Calculated properties

amorphous indium-zinc oxide (5:1 In:Zn), O atom (bonded to 3 In and 1 Zn; 3.37 Å from the defect) at an O vacancy (charge 0; the missing O was bonded to 2 In and 2 Zn; nearest metals In at 1.6 Å, Zn at 1.9 Å, In at 2.2 Å, Zn at 2.7 Å and In at 3.8 Å) by HSE06 on r2SCAN geometries (remark: such values missed their lab check; a learned potential made the glass; it may ionize in a larger cell; the sign means little, as η is near 1) -> quadrupole coupling C_Q of ¹⁷O -2.93 MHz